Simulation summary

* Heusler Ni2MnSb, j: 1.2, double counting: fixed, bands: r2scan, kelvin: 600: r2SCAN+DMFT at 600 K with J = 1.2 eV and a fixed double counting, paramagnetic, with an assumed rate for phonons ρ (paramagnetic, DMFT, T = 600 K) 88 μΩ cm
* orthorhombic intermetallic HfFeAl (Cmcm, #63), j: 1.2, double counting: fixed, bands: r2scan, kelvin: 600: r2SCAN+DMFT at 600 K with J = 1.2 eV and a fixed double counting, paramagnetic, with an assumed rate for phonons ρ (paramagnetic, DMFT, T = 600 K) 123 μΩ cm, Seebeck coefficient S of the paramagnetic phase at T = 600 K from DMFT -1 μV/K
* orthorhombic intermetallic Mn3Os13 (Amm2, #38), double counting: fixed, bands: pbesol, kelvin: 600: PBEsol+DMFT at 600 K with a fixed double counting, paramagnetic, with an assumed rate for phonons ρ (paramagnetic, DMFT, T = 600 K) 20 μΩ cm, Seebeck coefficient S of the paramagnetic phase at T = 600 K from DMFT -6.1 μV/K
* monoclinic intermetallic MnFe5Al6 (C2/m, #12), j: 1.1, double counting: fixed, bands: r2scan, kelvin: 600: r2SCAN+DMFT at 600 K with J = 1.1 eV and a fixed double counting, paramagnetic, with an assumed rate for phonons ρ (paramagnetic, DMFT, T = 600 K) 70 μΩ cm, Seebeck coefficient S of the paramagnetic phase at T = 600 K from DMFT 6 μV/K
* trigonal iron silicide Fe2Si (P-3m1, #164): r2SCAN+DMFT at 600 K with a fixed double counting, paramagnetic, with an assumed rate for phonons ρ (paramagnetic, DMFT, T = 600 K) 197 μΩ cm, Seebeck coefficient S of the paramagnetic phase at T = 600 K from DMFT -24 μV/K
* Mn3Fe3Ga2 (P-6m2), double counting: fixed, bands: r2scan, kelvin: 600: r2SCAN+DMFT at 600 K with a fixed double counting, paramagnetic, with an assumed rate for phonons ρ (paramagnetic, DMFT, T = 600 K) 156 μΩ cm, Seebeck coefficient S of the paramagnetic phase at T = 600 K from DMFT -1 μV/K
* tetragonal intermetallic TiMnGa2 (P4/mmm, #123), double counting: fixed, bands: r2scan, kelvin: 600: r2SCAN+DMFT at 600 K with a fixed double counting, paramagnetic, with an assumed rate for phonons ρ (paramagnetic, DMFT, T = 600 K) 122 μΩ cm, Seebeck coefficient S of the paramagnetic phase at T = 600 K from DMFT -2 μV/K
* orthorhombic CaFeO3, j: 1.2, double counting: following, bands: r2scan, kelvin: 600: r2SCAN+DMFT at 600 K with J = 1.2 eV, paramagnetic, with an assumed rate for phonons ρ (paramagnetic, DMFT, T = 600 K) 539 μΩ cm